Simulation summary

Crystal; Space group; Theory; Remark; ΔH_mix relative to TaRu (Cmmm) and NbRu (Cmmm) [meV per atom]
ordered Ta0.25Nb0.75Ru; Imm2; LDA; doubtful: it includes the strain energy of another functional's geometry; -0.176